BaSr₂S₃ [C2/c, no. 15] | PBEsol+SOC | calculated bandgap 2.14 eV
ZrPd₂Ga [P6₃/mmc, no. 194] | r²SCAN | calculated bandgap 0.00 eV
Ti3S4SeTe [P3m1], at 4 GPa | HSE06+D3(BJ) | calculated bandgap 0.00 eV
CsOsBr₆ [R3̄m, no. 166], P = 1 GPa | r²SCAN | calculated bandgap 0.40 eV
copper aluminium ditelluride [Fdd2, no. 43] | HSE06 | calculated bandgap 2.22 eV; vs measured: CuAlTe2 (I-42d): band gap = 2.06 eV (approximate)
B₅AlN₄P₂ [R3, no. 146], under biaxial strain of +0.5% in the (0001) plane | GFN1-xTB (tight binding) | calculated bandgap 1.47 eV
C₈H₅ClN₄ [P1̄, no. 2], under biaxial strain of +0.5% in the (001) plane | DD-r2SCANH | calculated bandgap 5.32 eV
Sn₂PtS₆ [C2/m, no. 12], under biaxial strain of -0.5% in the (001) plane | vdW-DF-cx | calculated bandgap 1.42 eV
CsRb₂Ag₃As₂ [R3̄m, no. 166] | vdW-DF-cx | calculated bandgap 1.41 eV
MoW3S7Te [P3m1] | rVV10 | calculated bandgap 0.25 eV
AgAlSeSO₈ [C2/m, no. 12], ordering with C2/m symmetry, 0% of pairs unlike | HSE06 | calculated bandgap 4.50 eV
Mn₆O [P3̄1m, no. 162] | HSE06 | calculated bandgap 0.00 eV